At the r2SCAN meta-GGA level, Sn₂GeSiO₈ (space group Imm2) shows a computed band gap of 2.56 eV.
According to PBE+D3, the (0001) surface of InGaO₃ (space group R3̄) (thickness t = 14.1 Å) has an ionization potential of 6.25 eV.
According to PBE+D3, the (100) surface of orthorhombic MgSiN2 (space group Pna21) (13.2 Å film) (remark: doubtful: it includes the strain energy of another functional's geometry) has a surface energy γ of 2.37 J/m2.
According to DFT-LDA, Bi replacing Te (Bi_Te) in Cd₃Se₂Te (space group P3̄m1) (sublattice concentration 1/4) has a density of states within about 0.4 eV of the Fermi energy of 0.280 states/eV per atom.
According to DFT (PBEsol), Pd substituting for Cu in Co2Cu (space group P2/m) (12.5% Pd) has a cell length a of 4.353 angstrom, a lattice parameter b of 2.464 angstrom, a c-axis length of 6.092 angstrom, a mean dopant–neighbour distance over the 12 closest atoms of 2.527 angstrom and a relative change in volume per atom of 1.540 %.
At the MACE-MPA-0+D3(BJ) (machine-learned potential) level, a neutral S-site vacancy (V_S) (next to 3 Ga) in InGaS₂ (space group R3m) (28-atom cell, chemical potentials of the pure elements) shows a defect formation enthalpy ΔHf of 3.17 eV.
At the DFT (PBEsol) level, the (110) surface of InN (space group F-43m) (5.3 Å film) shows a computed band gap of 0.62 eV. Experimentally, bulk InN (zincblende, F-43m) has a band gap of 0.61 eV (direct).
According to DFT (PBE), a neutral Ge-site vacancy (V_Ge) (site 1 of 2) in SiGe₂N₄ (space group P2₁/m) (28-site supercell) (remark: doubtful) has a cell spin magnetic moment of 4 μB.
According to PET-OMat-S (machine-learned potential), Sr₂AlGaSi₂H₂ (space group Pm) has a V/N of 19.0 Å^3/atom.
At the PET-OMat-S (machine-learned potential) level, Al₅GaN₄AsP (space group P3) shows a V/N of 14.0 Å^3/atom.
At the PBE+D3(BJ) level, Ga₂TeSe (space group P6₃mc) shows a conduction-band effective mass of 0.09 m0.
According to PBE+D3(BJ), neutral Ti on the Pt site (Ti_Pt) (next to 3 S and 3 Se) in TiPt₂S₂Se₄ (space group P3m1) (36-site supercell) has a mean radial shift ⟨Δr⟩ of the defect's first neighbours (negative if inward) of 0.047 angstrom and a greatest distance moved by any host atom of 0.098 angstrom.
According to MACE-MPA-0 (machine-learned potential), W replacing Hf (W_Hf) in SrHfSb₄ (space group Aem2) (sublattice concentration 1/4) has a substitution energy E_sub of 2.22 eV.
According to LDA (VWN), Co substituting for Li in KLiTe (space group P4/nmm) (under +1.5% of biaxial strain in the (001) plane, 25% Co) has a cell spin magnetic moment of 2 μB and a max. atomic spin moment ms of 1.702 μB.
According to DFT (PBE), Pb replacing Zr (Pb_Zr) in ZrTiN₂ (space group R3̄m) (Pb doping level: 25%) has a density of states within about 0.4 eV of the Fermi energy of 0.412 states/eV per atom.
According to DFT (PBEsol), the (111) surface of L12 Fe₃Pd (thickness t = 8.6 Å) has a density of states within about 0.2 eV of the Fermi energy of 1.229 states/eV per atom, a degree of spin polarisation around EF of -77.96 % and a max. atomic spin moment ms of 2.852 μB.